Compound & Symmetry & Method & Result \\
\hline
C$_{14}$H$_{16}$N$_{6}$NiO$_{4}$S$_{2}$ & P-1 & r²SCAN+rVV10 & electrons per atom (filled shells, N 2p) 3.7; band centre from the valence band top (filled shells, N 2p) -4.69 eV; electrons per atom (filled shells, H 1s) 0.5; band centre from the valence band top (filled shells, H 1s) -6.99 eV; electrons per atom (filled shells, S 3p) 4.3; band centre from the valence band top (filled shells, S 3p) -2.02 eV \\
Mg$_{3}$PdPt$_{2}$Ga$_{3}$ & P-62m & DFT (r2SCAN) & electrons per atom (filled shells, Pd 4d) 9.3; band centre from the Fermi level (filled shells, Pd 4d) -3.74 eV; electrons per atom (filled shells, Pt 5d) 9.3; band centre from the Fermi level (filled shells, Pt 5d) -3.47 eV; electrons per atom (filled shells, Ga 4s) 1.4; band centre from the Fermi level (filled shells, Ga 4s) -6.52 eV \\
CaPdAgAu & I-4m2 & DFT (r2SCAN) & electrons per atom (filled shells, Pd 4d) 9.6; band centre from the Fermi level (filled shells, Pd 4d) -2.50 eV; electrons per atom (filled shells, Ag 4d) 9.9; band centre from the Fermi level (filled shells, Ag 4d) -5.01 eV; electrons per atom (filled shells, Au 5d) 9.8; band centre from the Fermi level (filled shells, Au 5d) -4.63 eV \\
BaSr$_{4}$Ca$_{2}$ & C2/m & DFT (r2SCAN) & electrons per atom (filled shells, Ba 5p) 6.0; band centre from the Fermi level (filled shells, Ba 5p) -14.62 eV \\
Ba$_{3}$La$_{7}$Cr$_{7}$Ti$_{3}$O$_{30}$ & P1 & r²SCAN+U & electrons per atom (filled shells, Cr 3d) 4.1; band centre from the valence band top (filled shells, Cr 3d) -2.28 eV; electrons per atom (filled shells, Ti 3d) 1.9; band centre from the valence band top (filled shells, Ti 3d) -4.11 eV; electrons per atom (filled shells, O 2p) 5.0; band centre from the valence band top (filled shells, O 2p) -3.07 eV \\
Hf$_{2}$V$_{4}$Cu$_{3}$C$_{3}$ & C2/c & DFT (r2SCAN) & electrons per atom (filled shells, C 2p) 3.3; band centre from the Fermi level (filled shells, C 2p) -4.31 eV \\
C8H12ClN3O & P-1 & r²SCAN+rVV10 & electrons per atom (filled shells, N 2p) 4.0; band centre from the valence band top (filled shells, N 2p) -5.93 eV; electrons per atom (filled shells, Cl 3p) 5.7; band centre from the valence band top (filled shells, Cl 3p) -1.32 eV \\
Na$_{2}$CuP & Cmcm & DFT (r2SCAN) & electrons per atom (filled shells, Cu 3d) 9.8; band centre from the valence band top (filled shells, Cu 3d) -2.55 eV; electrons per atom (filled shells, P 3p) 4.6; band centre from the valence band top (filled shells, P 3p) -2.13 eV \\
Fe2NiPt4Cu & P4mm & DFT (r2SCAN) & electrons per atom (filled shells, Fe 3d) 6.5; band centre from the Fermi level (filled shells, Fe 3d) -3.35 eV; electrons per atom (filled shells, Ni 3d) 8.7; band centre from the Fermi level (filled shells, Ni 3d) -2.17 eV; electrons per atom (filled shells, Pt 5d) 9.1; band centre from the Fermi level (filled shells, Pt 5d) -3.62 eV \\
Cu2RuCl6 & R-3 & r²SCAN+rVV10 & electrons per atom (filled shells, Cu 3d) 9.6; band centre from the Fermi level (filled shells, Cu 3d) -1.30 eV; electrons per atom (filled shells, Ru 4d) 6.5; band centre from the Fermi level (filled shells, Ru 4d) -2.88 eV; electrons per atom (filled shells, Cl 3p) 5.4; band centre from the Fermi level (filled shells, Cl 3p) -3.79 eV \\
SrLaAsO & Pmc2$_{1}$ & r²SCAN+rVV10 & electrons per atom (filled shells, As 4p) 4.3; band centre from the valence band top (filled shells, As 4p) -1.29 eV; electrons per atom (filled shells, O 2p) 5.0; band centre from the valence band top (filled shells, O 2p) -3.43 eV \\
kesterite Cu$_{2}$ZnSnSe$_{4}$ & I-4 & DFT (r2SCAN) & electrons per atom (filled shells, Sn 5p) 2.0; electrons per atom (filled shells, Se 4p) 4.8; band centre from the valence band top (filled shells, Se 4p) -3.75 eV \\
Ba$_{4}$TiAs$_{4}$ & P-43n & r²SCAN+rVV10 & electrons per atom (filled shells, As 4p) 4.6; band centre from the valence band top (filled shells, As 4p) -1.17 eV \\
ordered In$_{0.5}$Ga$_{0.5}$S & I4/mcm & DFT (r2SCAN) & electrons per atom (filled shells, In 5s) 1.3; band centre from the Fermi level (filled shells, In 5s) -4.31 eV; electrons per atom (filled shells, In 5p) 1.5; electrons per atom (filled shells, Ga 4s) 0.9; band centre from the Fermi level (filled shells, Ga 4s) -8.20 eV; electrons per atom (filled shells, Ga 4p) 1.7 \\
Ca$_{4}$PtGa & C2/c & DFT (r2SCAN) & electrons per atom (filled shells, Pt 5d) 9.5; band centre from the Fermi level (filled shells, Pt 5d) -3.18 eV; electrons per atom (filled shells, Ga 4s) 1.7; band centre from the Fermi level (filled shells, Ga 4s) -5.82 eV; electrons per atom (filled shells, Ga 4p) 3.6; band centre from the Fermi level (filled shells, Ga 4p) -1.09 eV \\
CsTlFe2Cl6 & C2/c & r²SCAN+U+rVV10 & electrons per atom (filled shells, Cs 5p) 6.0; band centre from the valence band top (filled shells, Cs 5p) -7.40 eV; electrons per atom (filled shells, Tl 6s) 1.9; band centre from the valence band top (filled shells, Tl 6s) -3.42 eV; electrons per atom (filled shells, Tl 6p) 0.8; electrons per atom (filled shells, Fe 3d) 6.2 \\
Tl$_{2}$Ag$_{2}$TeS$_{4}$ & C2/m & DFT (r2SCAN) & electrons per atom (filled shells, Tl 6s) 1.9; band centre from the valence band top (filled shells, Tl 6s) -4.60 eV; electrons per atom (filled shells, Tl 6p) 1.0; electrons per atom (filled shells, Ag 4d) 9.8; band centre from the valence band top (filled shells, Ag 4d) -3.54 eV; electrons per atom (filled shells, Te 5s) 2.0 \\
V$_{6}$MoFe & Cmmm & DFT (r2SCAN) & electrons per atom (filled shells, V 3d) 4.0; band centre from the Fermi level (filled shells, V 3d) -1.50 eV; electrons per atom (filled shells, Mo 4d) 5.5; band centre from the Fermi level (filled shells, Mo 4d) -2.28 eV; electrons per atom (filled shells, Fe 3d) 6.8; band centre from the Fermi level (filled shells, Fe 3d) -2.20 eV \\
LaMg11Al & C2/m & DFT (r2SCAN) & electrons per atom (filled shells, La 5d) 3.1; band centre from the Fermi level (filled shells, La 5d) -1.32 eV; electrons per atom (filled shells, La 4f) 0.1; band centre from the Fermi level (filled shells, La 4f) -0.94 eV; electrons per atom (filled shells, Al 3p) 3.6; band centre from the Fermi level (filled shells, Al 3p) -2.51 eV \\
Mg(ClO3)2·2H2O & P21/c & r²SCAN+rVV10 & electrons per atom (filled shells, H 1s) 0.3; band centre from the valence band top (filled shells, H 1s) -6.88 eV; electrons per atom (filled shells, Cl 3p) 2.4; band centre from the valence band top (filled shells, Cl 3p) -6.82 eV; electrons per atom (filled shells, O 2p) 4.9; band centre from the valence band top (filled shells, O 2p) -3.17 eV \\
V$_{5}$MnFe$_{6}$ & Cmmm & DFT (r2SCAN) & electrons per atom (filled shells, V 3d) 3.9; band centre from the Fermi level (filled shells, V 3d) -2.44 eV; electrons per atom (filled shells, Mn 3d) 5.8; band centre from the Fermi level (filled shells, Mn 3d) -2.27 eV; electrons per atom (filled shells, Fe 3d) 6.7; band centre from the Fermi level (filled shells, Fe 3d) -2.87 eV \\
Rb$_{2}$UPuSe$_{6}$ & Fm-3m & r²SCAN+rVV10 & electrons per atom (filled shells, Pu 5f) 5.1; band centre from the Fermi level (filled shells, Pu 5f) -1.71 eV; electrons per atom (filled shells, Se 4p) 4.4; band centre from the Fermi level (filled shells, Se 4p) -2.20 eV \\
monoclinic CdTeO$_{3}$ & - & DFT (r2SCAN) & electrons per atom (filled shells, O 2p) 5.1; band centre from the valence band top (filled shells, O 2p) -2.54 eV \\
Sr4Au9Ga13 & P-6m2 & DFT (r2SCAN) & electrons per atom (filled shells, Au 5d) 9.6; band centre from the Fermi level (filled shells, Au 5d) -5.27 eV; electrons per atom (filled shells, Ga 4s) 1.3; band centre from the Fermi level (filled shells, Ga 4s) -6.22 eV; electrons per atom (filled shells, Ga 4p) 2.3; band centre from the Fermi level (filled shells, Ga 4p) -3.49 eV \\